{"compound": "quartz (SiO₂)", "space_group": "P3₂21, No. 154", "system": "pair made of B on the Si site and Ga on the Si site, charge -1, spin 1/2, about C1 symmetry, nucleus: Ga with 4 O at 1.78 to 1.91 Å, part of the defect, 1.91 Å from the atom with the most spin", "method": "r²SCAN on HSE06 geometries", "quadrupole coupling eQVzz/h of ⁶⁹Ga [MHz]": 27.4, "net spin on the atom (in its Voronoi cell) [electrons]": -0.005}
{"compound": "amorphous InGaZnO4 of low density (5.53 g/cm³)", "system": "In atom (with a share of the trapped electrons; neighbours O at 2.07 and 2.21 Å; nearest metal Ga at 2.78 Å; 3.59 Å from the defect) at interstitial H (charge -1; as a hydroxyl; nearest metals In at 2.6 Å, Ga at 2.6 Å, Ga at 3.1 Å, In at 3.3 Å and Ga at 3.4 Å)", "method": "HSE06 ΔSCF on r²SCAN geometries", "remark": "not checked against measurements; a learned potential made the glass; metals trap two of the electrons, and in HSE06 such forms are almost never as stable as charge +1; without the cell's charged background, about 0.2 eV higher per unit of positive charge", "core-level In 3d binding-energy shift (relative to its element's mean in the defect-free film) [eV]": -0.01}
{"compound": "reaction SiHN(C(CH3)(NCH3))(CH3)* → Me-amd* + SiH* on Sc/Si-terminated ScSi(010) (axes c < a < b)", "system": "Me-amd: N,N'-dimethylacetamidinate", "method": "harmonic transition-state theory on RPBE//rev-vdW-DF2", "remark": "the program warned about an electronic state", "log10 of the forward rate constant in s⁻¹ (200 °C)": 12.8, "log10 of the forward rate constant in s⁻¹ (300 °C)": 12.8, "log10 of the forward rate constant in s⁻¹ (400 °C)": 12.8, "log10 of the backward rate constant in s⁻¹ (300 °C, per site at unit coverages)": -0.2}
{"compound": "reaction Rh(hfac)* + H* → Rh* + Hhfac* on Rh(211)", "system": "Hhfac: hexafluoroacetylacetone (enol), hfac: hexafluoroacetylacetonate", "method": "rev-vdW-DF2", "remark": "this method missed its lab check; the saddle is only one stage's, and another may be higher; DFT didn't follow the whole path", "activation barrier from the separately adsorbed reactants [eV]": 1.03}
{"compound": "zinc solute at the Σ9 (114)[1-10] coincidence-site-lattice symmetric tilt boundary in bcc molybdenum", "system": "preferred segregation site, areal solute density 1/0.84 nm⁻²", "method": "r²SCAN", "shortest Zn-Mo distance from the solute [Å]": 2.57, "Bader charge of the Zn solute [e]": -0.48, "Voronoi volume of the Zn solute [Å³]": 14.7}
{"compound": "gaseous SnH2(py)", "system": "name: dihydrido(pyridine)tin", "method": "B2GP-PLYP-D3(BJ)//ωB97X-D3(BJ)", "remark": "not checked against measurements", "vertical ionization energy [eV]": 7.37, "adiabatic ionization energy [eV]": 6.80, "vertical electron affinity [eV]": 0.13, "adiabatic electron affinity [eV]": 0.51, "anion vertical detachment energy [eV]": 0.73}
{"compound": "bare Si(100), with buckled dimers (p(2×2))", "system": "etch step CHF3(g) → CHF2 (on 1 Si) + F (on 1 Si) (CHF3 breaking its C-F bond), 1.18 nm² cell", "method": "r²SCAN+rVV10", "remark": "not checked against measurements; its electronic state is in doubt", "reaction energy (from the separated reactants to the product, at the best site found) [eV]": -2.87}
{"compound": "gaseous Co(SiCl3)(tmeda)Cl", "system": "tmeda: tetramethylethylenediamine", "method": "ωB97X-D3(BJ)", "dipole moment [D]": 10}